alpha-alumina (R-3c, no. 167), missing Al atom, net spin 3 μB at charge 0 and 2 μB at charge -1 / HSE06 (remark: the spin is unsure; such values missed their lab check) / relaxation energy in charge state 0, from the equilibrium geometry of charge state -1: 1.12 eV / Huang-Rhys parameter for charge state 0, from the relaxed geometry of charge state -1: 16 / ħω_eff, charge state q = 0, along the 0/-1 configuration coordinate: 60 meV / relaxation energy in charge state -1, from the equilibrium geometry of charge state 0: 1.05 eV / Huang-Rhys parameter for charge state -1, from the relaxed geometry of charge state 0: 14 / ħω_eff, charge state q = -1, along the 0/-1 configuration coordinate: 61 meV
missing oxygen atom in amorphous In-Ga oxide with an In-to-Ga atomic ratio of 1:1, 180-atom sample no. 6, Fermi level at the conduction band minimum, against ½O2 / HSE06 (remark: a learned potential made the glass; not checked against measurements) / E$_{f}$ + E$_{m}$ (lowest formation energy, long-range migration barrier), q = +2: 3.42 eV
Ir(111) with one fcc-bound O atom per four top-layer Ir atoms (2×2 periodicity), surface O atom (bonded to Ir, and to W of the adsorbate; 0.8 Å above the adsorbate-free surface's top heavy atom) beside intact adsorbed WCl5, coverage 0.98 per nm² / RPBE ΔSCF on r2SCAN+rVV10 geometries (remark: its lab check passed, but had no case like this; a bond of the surface opens) / O 1s core-level binding energy (CLBE, Fermi-level reference, aligned to one measured peak): 530.70 eV
ZrSiO4 (I41/amd), N on O's site, charge 0, spin 1/2, about Cs symmetry, nucleus: O with 1 Si at 1.63 Å and 2 Zr at 2.13 to 2.29 Å, 2.86 Å from the atom with the most spin, mean of 2 alike / r2SCAN on HSE06 geometries (remark: in a test radical the isotropic part was over 25% off the all-electron value) / ¹⁷O isotropic hyperfine coupling constant: -2.88 MHz / anisotropic part b of the ¹⁷O hyperfine interaction (A∥ = a$_{iso}$ + 2b): -2.00 MHz
bond-cleaving attack of water, assisted by H$_{3}$PO$_{4}$, on the Si–O bond of the SiON cluster model Si(NHSiH$_{3}$)$_{2}$(OH)-OSiH$_{3}$ in the aqueous phase, 3 further explicit waters, etchant at 1 mol/L, associative path / r2SCAN-D4/SMD//B3LYP-D4 (remark: this method missed its lab check) / effective activation Gibbs energy at 25 °C (maximum rise above the lowest preceding minimum, reactants included): 62.9 kJ mol⁻¹ / log10 of the pseudo-first-order Eyring rate constant per bond in s⁻¹ at 25 °C and 1 mol/L etchant: 1.8
dissociation of adsorbed Ru(PF$_{3}$)$_{2}$ into adsorbed Ru(PF$_{3}$) and PF$_{3}$ on the Al-terminated RuAl(100) surface / optB88-vdW//rev-vdW-DF2 (remark: this method puts whole depositions too far uphill; an adsorbate has partly split) / reaction energy for separately adsorbed reactants and products: 0.32 eV
reaction AlH2(CH3CH(CH3)O)* → AlH2* + CH3CH(CH3)O* on Al-terminated γ-TiAl(110) / r2SCAN+rVV10//rev-vdW-DF2 (remark: the same calculation in rev-vdW-DF2 missed its lab check; the slab's lower magnetic state isn't used) / forward barrier E$_{a}$,fwd, referenced to the adsorbed reactant: 0.61 eV / E$_{TS}$ − E(gas-phase reactant): -2.06 eV
gaseous Ga(OSiMe3)3 / PBE0-D3(BJ) / d(Ga-O), centre to ligand: 1.755 Å / q(Ga) of the central atom, IAO: 1.24 e / q(Ga) of the central atom from Bader analysis: 1.92 e
melt-quenched amorphous InGaZnO$_{4}$ (quench rate 3 K/ps), Zn atom (bonded to 5 O at 1.94 to 2.32 Å), defect-free, quenched sample 5 / HSE06 on r2SCAN geometries (remark: such values missed their lab check; a learned potential made the glass) / ⁶⁷Zn NMR quadrupolar coupling parameter C_Q: -15.4 MHz
monoclinic hafnium oxide, Tc-for-Hf substitution, net spin 3 μB at charge 0 and 2 μB at charge -1 / HSE06 (remark: such barriers missed their lab check, and real ones can be far lower) / electron capture barrier from Marcus theory (initial charge state 0): 0.27 eV
gas-phase dissociative electron attachment e⁻ + SiI(NMe2)3 → Si(NMe2)3⁻ + I / r2SCAN-D4//ωB97X-D3(BJ) (remark: not checked against measurements) / reaction threshold energy from thermochemistry at 0 K: 2.57 eV
bare Rh(111), surface Rh atom (bonded to 9 Rh, and to Ti of the adsorbate; 0.1 Å above the adsorbate-free surface's top heavy atom) beside the adsorbed product of the step TiCl4 → TiCl3* + Cl*, coverage 1.01 per nm² / r2SCAN on r2SCAN+rVV10 geometries (remark: the product may have lower forms) / net Bader charge of the rhodium atom in the ground state: -0.30 e / net Bader charge of the core-ionized rhodium atom, core-hole charge included: -0.36 e
tungsten carbide (P-6m2, no. 187), free-standing (10-10) nanofilm (thickness 0.76 nm), 6 atomic layers, unlike faces with the top one C-terminated, 300 K, current along [1-210] / RPBE on rescaled r2SCAN geometries (remark: not checked against measurements; a lower magnetic state may have been missed; functionals differ widely on its moments) / ballistic conductance per unit width for a Fermi level shift of -0.2 eV: 13.2 G₀/nm / ballistic conductance per unit width for a Fermi level shift of -0.1 eV: 12.9 G₀/nm / ballistic conductance per unit width for a Fermi level shift of +0.1 eV: 9.41 G₀/nm / ballistic conductance per unit width for a Fermi level shift of +0.2 eV: 7.72 G₀/nm
Ge (Fd-3m), interstitial Au at the extrinsic stacking fault on (111), charge +1 / HSE06 on r2SCAN geometries (VASP) (remark: not checked against measurements; the reference site may not be converged) / E$_{seg}$ at the lowest-energy site in or beside the fault (negative means bound): -0.113 eV
gaseous SiEt3Cl, name: chlorotriethylsilane / ωB97M-V//ωB97X-D3(BJ) / contribution of carbon 2p atomic orbitals to the molecular orbital that loses an electron on vertical ionization: 54 % / contribution of chlorine 3p atomic orbitals to the molecular orbital that loses an electron on vertical ionization: 19 % / contribution of hydrogen 1s atomic orbitals to the molecular orbital that loses an electron on vertical ionization: 13 % / contribution of silicon 3p atomic orbitals to the molecular orbital that loses an electron on vertical ionization: 9 % / RMS radius of the orbital vacated by vertical ionization: 2.2 Å
gaseous Sn(SiH3)2, name: bis(silyl)tin / ωB97M-V//ωB97X-D3(BJ) (remark: not checked against measurements) / VIE: 8.23 eV / adiabatic ionisation energy to the rearranged cation: 7.38 eV / EA_vert: 1.71 eV / AEA: 1.89 eV / anion VDE: 2.00 eV
substrate-free (100) film of beta-Ga$_{2}$O$_{3}$ (C2/m) made up of 6 cationic layers, indexed on a 12.2 × 3.0 × 5.8 Å cell, 2×1 cell, with 4 HF taken up on each face per 35 Å² cell / r2SCAN+rVV10 (remark: not checked against measurements) / mean d(cation–F) for 1-coordinate F at the surface: 1.90 Å / mean Bader charge on surface fluorine atoms coordinated to 1 cation: -0.76 e / mean cation–F bond length for 2-coordinate F at the surface: 2.04 Å / average q$_{Bader}$ of surface F bound to 2 cations: -0.78 e / average charge from Bader analysis for surface FH not attached to any cation: -0.02 e / mean cation–O bond length for 3-coordinate O at the surface: 1.90 Å
the reaction Ta(N(CH3)2)3(NH3)* → Ta(N(CH3)2)2(NH3)* + N(CH3)2* on N-terminated ε-TaN(10-11) / RPBE//rev-vdW-DF2 (remark: this method puts whole depositions too far uphill) / reaction energy for separately adsorbed reactants and products: -1.02 eV
the gas-phase reaction Al(CH3CH(CH3)O)(CH3)2 + SiCl(OSiH3)3 → Al(CH3)2Cl + Si(OSiH3)3(OCH(CH3)2), second reactant: a molecular model of a chloride; surface modeled: silica / r2SCAN-D4//ωB97X-D3(BJ) (remark: not checked against measurements) / 298 K activation enthalpy for the singlet channel measured from the separated-reactant asymptote: -31.2 kJ mol⁻¹
HfSiO4 (I41/amd), Si on Hf's site, charge +2, spin 1, about C1 symmetry, nucleus: O with 1 Si at 1.64 Å and 2 Hf at 2.15 to 2.23 Å, 4.46 Å from the atom with the most spin / r2SCAN on HSE06 geometries (remark: a lower, rearranged state exists) / net spin within the atom's Voronoi cell: 0.120 electrons
reaction Co(iPr-amd)2* → Co(CH3CH(CH2)NC(CH3)NCH(CH3)CH3)(iPr-amd)* + H* on Co/Si-terminated CoSi(100), iPr-amd: N,N'-diisopropylacetamidinate / rev-vdW-DF2 (remark: this method missed its lab check; the barrier may be too low, as DFT didn't follow the whole path) / E$_{TS}$ − E(gas-phase reactant): -3.83 eV
hydroxylated MgO(111), with 13.1 bridging OH per nm², etch step *Mg + *OH + HCl(g) → *Mg-Cl + H2O(g) (HCl turning OH into H2O), 0.91 nm² cell / HSE06-D3(BJ)//r2SCAN+rVV10 (remark: not checked against measurements) / reaction energy ΔE$_{r}$ (free reactants → free products): -0.55 eV / E(adsorbed products) − E(separated reactants): -1.02 eV / desorption energy E$_{des}$ of the volatile product: 0.47 eV
α-cristobalite SiO$_{2}$(101) surface with 4.9 single silanol groups per nm², C atom (bonded to 3 H and C; 1.4 Å above the adsorbate-free surface's top heavy atom; one of 2 alike) of intact adsorbed InEt3, coverage 0.61 per nm² / r2SCAN on r2SCAN+rVV10 geometries / net Bader charge of the carbon atom in the ground state: 0.01 e / net Bader charge of the core-ionized carbon atom, core-hole charge included: -1.12 e / extra electrons in the adsorbate's Bader volumes with the core hole relative to the ground state (overestimate of charge transfer): 0.04 / spread of the C 1s initial-state shifts across like atoms (highest minus lowest): 0.20 eV
bond scission in adsorbed NHNH to give 2 NH* on Mo(111) / r2SCAN+rVV10//rev-vdW-DF2 (remark: not checked against measurements) / reaction energy for separately adsorbed reactants and products: -2.15 eV
wurtzite AlN (P63mc), C on N's site next to a vacancy of N, charge -1, spin 1/2, about Cs symmetry, nucleus: N with 4 Al at 1.87 to 1.89 Å, 4.49 Å from the atom with the most spin / DD-PBE0 on HSE06 geometries / isotropic part of the nitrogen-14 hyperfine tensor: 25.0 MHz / axial part b of the ¹⁴N hyperfine interaction (A∥ = a$_{iso}$ + 2b): 2.45 MHz / e²Qq/h (¹⁴N): -0.09 MHz / net spin within the atom's Voronoi cell: 0.056 electrons
Ti_In-H complex near the amorphous Al$_{2}$O$_{3}$/bixbyite In$_{2}$O$_{3}$(001) interface, 3.7 Å into the bixbyite In2O3 from interface 1 / HSE06 (remark: one site in one model) / total spin moment in charge state +2: 0.00 μ_B
gas-phase reaction e + GeF$_{4}$(PH$_{3}$) → PH$_{3}$⁺ + GeF$_{4}$ + 2e / B2GP-PLYP-D3(BJ)//ωB97X-D3(BJ) (remark: not checked against measurements) / reaction threshold energy from thermochemistry at 0 K: 9.79 eV
cassiterite (tin dioxide), Ga-for-Sn substitution, charge 0, spin 1/2, about C2v symmetry, nucleus: Sn with 6 O at 2.05 to 2.08 Å, 4.19 Å from the atom with the most spin, mean of 4 alike / r2SCAN on HSE06 geometries (remark: the isotropic part lacks core polarization) / isotropic ¹¹⁹Sn hyperfine coupling constant A$_{iso}$: 21.0 MHz / A$_{dip}$(¹¹⁹Sn) (A∥ = A$_{iso}$ + 2A_dip): -0.44 MHz
antipolar orthorhombic (Pbca) Hf0.5Zr0.5O2 with Sc on 6.25% of the cation sites and compensating vacancies on 1.56% of the O sites, clamped to the polar phase's (001) plane at 0% biaxial strain, in its own lowest orientation, one quasi-random Hf15Zr15Sc2O63 cell / PBEsol (remark: not checked against measurements) / theoretical band gap (counting any defect levels): 3.58 eV
aqueous half-reaction [VF4(H2O)2]⁻ + e⁻ ⇌ [VF4(H2O)2]²⁻ / ωB97M-V/SMD//B3LYP-D4 with 12 explicit outer waters (remark: the method's mean absolute error on like measurements is 0.19 V) / standard electrode potential vs SHE: -1.03 V
nickel monosilicide (Pnma, no. 62), Na-for-Ni substitution / optB86b-vdW on r2SCAN geometries (remark: not checked against measurements) / solution energy of Na relative to bulk Na and bulk Ni: 4.09 eV
a-SiO$_{2}$-coated a-InGaZnO$_{4}$, O atom (bonded to 2 Si at 1.63 Å with an angle of 131°; 4.9 Å from the defect's centre; 5.5 Å into the amorphous SiO2 from the interface) at an O vacancy (charge 0; 3.0 Å into the amorphous SiO2 from the interface) in a stack / HSE06 (remark: one small model of the interface) / ground-state intrinsic atomic orbital charge q$_{IAO}$ of O: -0.92 e